Computed values

* rock-salt zirconium nitride, Si substituting for Zr: DFT (PBEsol) (remark: not checked against measurements) ΔEf at a hydrostatic volume change ΔV/V0 = -1.5% -156 meV, ΔEf at a hydrostatic volume change ΔV/V0 = +1.5% 141 meV, ΔEf at -2% biaxial strain in the (001) plane -405 meV, ΔEf at +2% biaxial strain in the (001) plane 247 meV, formation energy change ΔE_form (uniaxial stress ∥ [100], -1% strain) -77 meV, formation energy change ΔE_form (uniaxial stress ∥ [100], +1% strain) 57 meV
* zinc-blende gallium phosphide (space group F4̄3m), pair made of N substituting for P and a vacant P site, ground-state configuration in each charge state: hybrid DFT (HSE06) (remark: not checked against measurements) formation energy change ΔE_form at the VBM for defect charge +3 and a -1.5% hydrostatic change in cell volume -9 meV, formation energy change ΔE_form at the VBM for defect charge +3 and a +1.5% hydrostatic change in cell volume 1 meV, change in defect formation energy at +2% biaxial strain in the (001) plane, most favorable orientation, charge state +3, Fermi level at the VBM 283 meV, E_form(ε = -1%) − E_form(ε = 0), uniaxial σ ∥ [110], q = +3, EF = EV, lowest-energy orientation 158 meV, E_form(ε = +1%) − E_form(ε = 0), uniaxial σ ∥ [110], q = +3, EF = EV, lowest-energy orientation 52 meV
* theta-aluminum oxide (space group C2/m), oxygen divacancy, ground-state configuration in each charge state: hybrid DFT (HSE06) (remark: the supercell may bias an open shell's anisotropy; not checked against measurements) formation energy change ΔE_form at the VBM for defect charge -1 and a -1.5% hydrostatic change in cell volume -33 meV, formation energy change ΔE_form at the VBM for defect charge -1 and a +1.5% hydrostatic change in cell volume 18 meV, E_form(ε_biax = -2%) − E_form(ε_biax = 0), (001) plane, q = -1, EF = EV -92 meV, E_form(ε_biax = +2%) − E_form(ε_biax = 0), (001) plane, q = -1, EF = EV 15 meV, strain-induced shift in formation energy for charge state q = -1 with EF at the valence band maximum, uniaxial stress along [100], ε = -1% 6 meV, strain-induced shift in formation energy for charge state q = -1 with EF at the valence band maximum, uniaxial stress along [100], ε = +1% -12 meV
* beta-Si3N4 (space group P63/m), vanadium (V, which isn't a vacancy) on Si's site, in its lowest form at each charge: hybrid DFT (HSE06) (remark: the supercell may bias an open shell's anisotropy; not checked against measurements) change in defect formation energy at -1.5% volumetric strain under hydrostatic deformation, charge state 0 137 meV, change in defect formation energy at +1.5% volumetric strain under hydrostatic deformation, charge state 0 -135 meV, strain-induced shift in formation energy under -2% in-plane biaxial strain on (001), charge state q = 0 186 meV, strain-induced shift in formation energy under +2% in-plane biaxial strain on (001), charge state q = 0 -239 meV, formation energy at -1% strain under [100] uniaxial stress relative to the unstrained crystal, charge state 0, energetically most favourable orientation 13 meV, formation energy at +1% strain under [100] uniaxial stress relative to the unstrained crystal, charge state 0, energetically most favourable orientation -48 meV
* wurtzite gallium nitride, vacant N site, ground-state configuration in each charge state: hybrid DFT (HSE06) (remark: not checked against measurements) change in defect formation energy at -1.5% volumetric strain under hydrostatic deformation, charge state 0 -34 meV, strain-induced shift in formation energy under -2% in-plane biaxial strain on (001), charge state q = 0 -207 meV, formation energy at -1% strain under [100] uniaxial stress relative to the unstrained crystal, charge state 0, energetically most favourable orientation -68 meV, formation energy at +1% strain under [100] uniaxial stress relative to the unstrained crystal, charge state 0, energetically most favourable orientation -14 meV
* w-aluminum nitride, Fe substituting for Al, ground-state configuration in each charge state: hybrid DFT (HSE06) (remark: not checked against measurements) formation energy change ΔE_form at the VBM for defect charge -1 and a -1.5% hydrostatic change in cell volume 101 meV, formation energy change ΔE_form at the VBM for defect charge -1 and a +1.5% hydrostatic change in cell volume -101 meV, E_form(ε_biax = -2%) − E_form(ε_biax = 0), (001) plane, q = -1, EF = EV 374 meV, E_form(ε_biax = +2%) − E_form(ε_biax = 0), (001) plane, q = -1, EF = EV -415 meV, strain-induced shift in formation energy for charge state q = -1 with EF at the valence band maximum, uniaxial stress along [100], ε = -1% 65 meV, strain-induced shift in formation energy for charge state q = -1 with EF at the valence band maximum, uniaxial stress along [100], ε = +1% -68 meV
* cubic diamond (carbon), substitutional In atom, ground-state configuration in each charge state: hybrid DFT (HSE06) change in defect formation energy at -1.5% volumetric strain under hydrostatic deformation, charge state 0 710 meV, change in defect formation energy at +1.5% volumetric strain under hydrostatic deformation, charge state 0 -694 meV, formation energy relative to the unstrained crystal at -2% biaxial strain in the (001) plane, most stable orientation, defect charge 0 1594 meV, formation energy relative to the unstrained crystal at +2% biaxial strain in the (001) plane, most stable orientation, defect charge 0 -1709 meV, formation energy at -1% strain under [110] uniaxial stress relative to the unstrained crystal, charge state 0, energetically most favourable orientation 349 meV, formation energy at +1% strain under [110] uniaxial stress relative to the unstrained crystal, charge state 0, energetically most favourable orientation -445 meV
* IGZO (space group P2/m), pair made of Si substituting for Ga and a vacant Zn site, ordered cation arrangement, most stable geometry at each charge q: hybrid DFT (HSE06) (remark: not checked against measurements) formation energy change ΔE_form at the VBM for defect charge -1 and a -1.5% hydrostatic change in cell volume -69 meV, formation energy change ΔE_form at the VBM for defect charge -1 and a +1.5% hydrostatic change in cell volume 42 meV, E_form(ε_biax = -2%) − E_form(ε_biax = 0), (001) plane, q = -1, EF = EV -78 meV, E_form(ε_biax = +2%) − E_form(ε_biax = 0), (001) plane, q = -1, EF = EV -20 meV, strain-induced shift in formation energy for charge state q = -1 with EF at the valence band maximum, uniaxial stress along [100], ε = -1% 16 meV, strain-induced shift in formation energy for charge state q = -1 with EF at the valence band maximum, uniaxial stress along [100], ε = +1% -21 meV
* 3C-silicon carbide, Mo substituting for Si, ground-state configuration in each charge state: hybrid DFT (HSE06) (remark: not checked against measurements) formation energy change ΔE_form at the VBM for defect charge +1 and a -1.5% hydrostatic change in cell volume 130 meV, formation energy change ΔE_form at the VBM for defect charge +1 and a +1.5% hydrostatic change in cell volume -125 meV, change in defect formation energy at -2% biaxial strain in the (001) plane, most favorable orientation, charge state +1, Fermi level at the VBM 222 meV, change in defect formation energy at +2% biaxial strain in the (001) plane, most favorable orientation, charge state +1, Fermi level at the VBM -138 meV, E_form(ε = -1%) − E_form(ε = 0), uniaxial σ ∥ [110], q = +1, EF = EV, lowest-energy orientation 106 meV, E_form(ε = +1%) − E_form(ε = 0), uniaxial σ ∥ [110], q = +1, EF = EV, lowest-energy orientation -34 meV
* magnesium oxide (space group Fm3̄m), Ag substituting for Mg, ground-state configuration in each charge state: hybrid DFT (HSE06) (remark: the supercell may bias an open shell's anisotropy; not checked against measurements) change in defect formation energy at -1.5% volumetric strain under hydrostatic deformation, charge state 0 122 meV, change in defect formation energy at +1.5% volumetric strain under hydrostatic deformation, charge state 0 -118 meV, formation energy relative to the unstrained crystal at -2% biaxial strain in the (001) plane, most stable orientation, defect charge 0 79 meV, formation energy relative to the unstrained crystal at +2% biaxial strain in the (001) plane, most stable orientation, defect charge 0 -302 meV, formation energy at -1% strain under [110] uniaxial stress relative to the unstrained crystal, charge state 0, energetically most favourable orientation 15 meV, formation energy at +1% strain under [110] uniaxial stress relative to the unstrained crystal, charge state 0, energetically most favourable orientation -74 meV
* diamond cubic silicon, substitutional Ag atom, ground-state configuration in each charge state: hybrid DFT (HSE06) (remark: the spin is unsure) formation energy change ΔE_form at the VBM for defect charge -1 and a -1.5% hydrostatic change in cell volume 30 meV, formation energy change ΔE_form at the VBM for defect charge -1 and a +1.5% hydrostatic change in cell volume -33 meV, change in defect formation energy at -2% biaxial strain in the (001) plane, most favorable orientation, charge state -1, Fermi level at the VBM -230 meV, change in defect formation energy at +2% biaxial strain in the (001) plane, most favorable orientation, charge state -1, Fermi level at the VBM -527 meV, E_form(ε = -1%) − E_form(ε = 0), uniaxial σ ∥ [110], q = -1, EF = EV, lowest-energy orientation -119 meV, E_form(ε = +1%) − E_form(ε = 0), uniaxial σ ∥ [110], q = -1, EF = EV, lowest-energy orientation -124 meV
* polar orthorhombic hafnia (space group Pca2₁), Sr substituting for Hf, ground-state configuration in each charge state: hybrid DFT (HSE06) (remark: not checked against measurements) change in defect formation energy at -1.5% volumetric strain under hydrostatic deformation, charge state 0 308 meV, change in defect formation energy at +1.5% volumetric strain under hydrostatic deformation, charge state 0 -305 meV, strain-induced shift in formation energy under -2% in-plane biaxial strain on (001), charge state q = 0 399 meV, strain-induced shift in formation energy under +2% in-plane biaxial strain on (001), charge state q = 0 -393 meV, strain-induced shift in formation energy for charge state q = 0, uniaxial stress along [100], ε = -1% 80 meV, strain-induced shift in formation energy for charge state q = 0, uniaxial stress along [100], ε = +1% -79 meV
* Au (space group Fm-3m), Ta on Au's site: DFT (PBEsol) (remark: this method missed its lab check) ΔEf at a hydrostatic volume change ΔV/V0 = -1.5% 10 meV, ΔEf at a hydrostatic volume change ΔV/V0 = +1.5% -9 meV, ΔEf at -2% biaxial strain in the (111) plane -59 meV, ΔEf at +2% biaxial strain in the (111) plane -60 meV, formation energy change ΔE_form (uniaxial stress ∥ [100], -1% strain) -5 meV, formation energy change ΔE_form (uniaxial stress ∥ [100], +1% strain) -6 meV
* HfZrO4 (space group Pc), Mg on Hf's site next to N on O's site, an ordered alloy, in its lowest form at each charge: hybrid DFT (HSE06) (remark: the supercell may bias an open shell's anisotropy; not checked against measurements) formation energy change ΔE_form at the VBM for defect charge +2 and a -1.5% hydrostatic change in cell volume 69 meV, formation energy change ΔE_form at the VBM for defect charge +2 and a +1.5% hydrostatic change in cell volume -86 meV, E_form(ε_biax = -2%) − E_form(ε_biax = 0), (001) plane, q = +2, EF = EV 72 meV, E_form(ε_biax = +2%) − E_form(ε_biax = 0), (001) plane, q = +2, EF = EV -170 meV, strain-induced shift in formation energy for charge state q = +2 with EF at the valence band maximum, uniaxial stress along [100], ε = -1% 16 meV, strain-induced shift in formation energy for charge state q = +2 with EF at the valence band maximum, uniaxial stress along [100], ε = +1% -19 meV
* wurtzite zinc oxide (space group P6₃mc), Zr substituting for Zn, ground-state configuration in each charge state: hybrid DFT (HSE06) (remark: not checked against measurements) formation energy change ΔE_form at the VBM for defect charge +2 and a -1.5% hydrostatic change in cell volume 168 meV, formation energy change ΔE_form at the VBM for defect charge +2 and a +1.5% hydrostatic change in cell volume -166 meV, E_form(ε_biax = -2%) − E_form(ε_biax = 0), (001) plane, q = +2, EF = EV 359 meV, E_form(ε_biax = +2%) − E_form(ε_biax = 0), (001) plane, q = +2, EF = EV -426 meV, strain-induced shift in formation energy for charge state q = +2 with EF at the valence band maximum, uniaxial stress along [100], ε = -1% 87 meV, strain-induced shift in formation energy for charge state q = +2 with EF at the valence band maximum, uniaxial stress along [100], ε = +1% -24 meV
* bixbyite indium(III) oxide, N interstitial, ground-state configuration in each charge state: hybrid DFT (HSE06) (remark: the supercell may bias an open shell's anisotropy; not checked against measurements) formation energy change ΔE_form at the VBM for defect charge +1 and a -1.5% hydrostatic change in cell volume 172 meV, formation energy change ΔE_form at the VBM for defect charge +1 and a +1.5% hydrostatic change in cell volume -168 meV, change in defect formation energy at -2% biaxial strain in the (001) plane, most favorable orientation, charge state +1, Fermi level at the VBM 216 meV, change in defect formation energy at +2% biaxial strain in the (001) plane, most favorable orientation, charge state +1, Fermi level at the VBM -244 meV, E_form(ε = -1%) − E_form(ε = 0), uniaxial σ ∥ [110], q = +1, EF = EV, lowest-energy orientation 6 meV, E_form(ε = +1%) − E_form(ε = 0), uniaxial σ ∥ [110], q = +1, EF = EV, lowest-energy orientation -86 meV
* boron nitride (space group F4̄3m), C substituting for B, ground-state configuration in each charge state: hybrid DFT (HSE06) (remark: not checked against measurements) formation energy change ΔE_form at the VBM for defect charge +1 and a -1.5% hydrostatic change in cell volume -47 meV, formation energy change ΔE_form at the VBM for defect charge +1 and a +1.5% hydrostatic change in cell volume 46 meV, change in defect formation energy at -2% biaxial strain in the (001) plane, most favorable orientation, charge state +1, Fermi level at the VBM 11 meV, change in defect formation energy at +2% biaxial strain in the (001) plane, most favorable orientation, charge state +1, Fermi level at the VBM 278 meV, E_form(ε = -1%) − E_form(ε = 0), uniaxial σ ∥ [110], q = +1, EF = EV, lowest-energy orientation 29 meV, E_form(ε = +1%) − E_form(ε = 0), uniaxial σ ∥ [110], q = +1, EF = EV, lowest-energy orientation 71 meV
* beta-Ga2O3 (space group C2/m), In on Ga's site next to a vacancy of Ga, in its lowest form at each charge: hybrid DFT (HSE06) (remark: the supercell may bias an open shell's anisotropy; not checked against measurements) formation energy change ΔE_form at the VBM for defect charge -2 and a -1.5% hydrostatic change in cell volume 137 meV, formation energy change ΔE_form at the VBM for defect charge -2 and a +1.5% hydrostatic change in cell volume -153 meV, E_form(ε_biax = -2%) − E_form(ε_biax = 0), (001) plane, q = -2, EF = EV -47 meV, E_form(ε_biax = +2%) − E_form(ε_biax = 0), (001) plane, q = -2, EF = EV -240 meV, strain-induced shift in formation energy for charge state q = -2 with EF at the valence band maximum, uniaxial stress along [100], ε = -1% 88 meV, strain-induced shift in formation energy for charge state q = -2 with EF at the valence band maximum, uniaxial stress along [100], ε = +1% -94 meV
* B2 nickel monoaluminide, Sn substituting for Al: DFT (PBEsol) (remark: not checked against measurements) ΔEf at a hydrostatic volume change ΔV/V0 = -1.5% 120 meV, ΔEf at a hydrostatic volume change ΔV/V0 = +1.5% -115 meV, ΔEf at -2% biaxial strain in the (001) plane 116 meV, ΔEf at +2% biaxial strain in the (001) plane -102 meV, formation energy change ΔE_form (uniaxial stress ∥ [100], -1% strain) 17 meV, formation energy change ΔE_form (uniaxial stress ∥ [100], +1% strain) -16 meV
* alpha-germanium, C interstitial, ground-state configuration in each charge state: hybrid DFT (HSE06) formation energy change ΔE_form at the VBM for defect charge +1 and a -1.5% hydrostatic change in cell volume 98 meV, formation energy change ΔE_form at the VBM for defect charge +1 and a +1.5% hydrostatic change in cell volume -95 meV, change in defect formation energy at -2% biaxial strain in the (001) plane, most favorable orientation, charge state +1, Fermi level at the VBM -18 meV, change in defect formation energy at +2% biaxial strain in the (001) plane, most favorable orientation, charge state +1, Fermi level at the VBM -134 meV, E_form(ε = -1%) − E_form(ε = 0), uniaxial σ ∥ [110], q = +1, EF = EV, lowest-energy orientation -10 meV, E_form(ε = +1%) − E_form(ε = 0), uniaxial σ ∥ [110], q = +1, EF = EV, lowest-energy orientation -34 meV
* MnP-type NiSi (space group Pnma), Sb on Si's site: DFT (PBEsol) (remark: not checked against measurements) ΔEf at a hydrostatic volume change ΔV/V0 = -1.5% 174 meV, ΔEf at a hydrostatic volume change ΔV/V0 = +1.5% -168 meV, ΔEf at -2% biaxial strain in the (001) plane 295 meV, ΔEf at +2% biaxial strain in the (001) plane -269 meV, formation energy change ΔE_form (uniaxial stress ∥ [100], -1% strain) 39 meV, formation energy change ΔE_form (uniaxial stress ∥ [100], +1% strain) -40 meV
* monoclinic zirconium dioxide, Te substituting for O, ground-state configuration in each charge state: hybrid DFT (HSE06) (remark: the supercell may bias an open shell's anisotropy; not checked against measurements) formation energy change ΔE_form at the VBM for defect charge -1 and a -1.5% hydrostatic change in cell volume 270 meV, formation energy change ΔE_form at the VBM for defect charge -1 and a +1.5% hydrostatic change in cell volume -285 meV, E_form(ε_biax = -2%) − E_form(ε_biax = 0), (001) plane, q = -1, EF = EV 1079 meV, E_form(ε_biax = +2%) − E_form(ε_biax = 0), (001) plane, q = -1, EF = EV -944 meV, strain-induced shift in formation energy for charge state q = -1 with EF at the valence band maximum, uniaxial stress along [100], ε = -1% 101 meV, strain-induced shift in formation energy for charge state q = -1 with EF at the valence band maximum, uniaxial stress along [100], ε = +1% -121 meV
* bixbyite yttria, pair made of N substituting for O and a vacant O site, ground-state configuration in each charge state: hybrid DFT (HSE06) (remark: not checked against measurements) formation energy change ΔE_form at the VBM for defect charge -1 and a -1.5% hydrostatic change in cell volume 71 meV, formation energy change ΔE_form at the VBM for defect charge -1 and a +1.5% hydrostatic change in cell volume -75 meV, change in defect formation energy at -2% biaxial strain in the (001) plane, most favorable orientation, charge state -1, Fermi level at the VBM 34 meV, change in defect formation energy at +2% biaxial strain in the (001) plane, most favorable orientation, charge state -1, Fermi level at the VBM -202 meV, E_form(ε = -1%) − E_form(ε = 0), uniaxial σ ∥ [110], q = -1, EF = EV, lowest-energy orientation -4 meV, E_form(ε = +1%) − E_form(ε = 0), uniaxial σ ∥ [110], q = -1, EF = EV, lowest-energy orientation -47 meV
* zinc-blende indium phosphide, pair made of B substituting for In and a H interstitial, ground-state configuration in each charge state: hybrid DFT (HSE06) formation energy change ΔE_form at the VBM for defect charge +1 and a -1.5% hydrostatic change in cell volume -107 meV, formation energy change ΔE_form at the VBM for defect charge +1 and a +1.5% hydrostatic change in cell volume 99 meV, change in defect formation energy at -2% biaxial strain in the (001) plane, most favorable orientation, charge state +1, Fermi level at the VBM -70 meV, change in defect formation energy at +2% biaxial strain in the (001) plane, most favorable orientation, charge state +1, Fermi level at the VBM 239 meV, E_form(ε = -1%) − E_form(ε = 0), uniaxial σ ∥ [110], q = +1, EF = EV, lowest-energy orientation -17 meV, E_form(ε = +1%) − E_form(ε = 0), uniaxial σ ∥ [110], q = +1, EF = EV, lowest-energy orientation 24 meV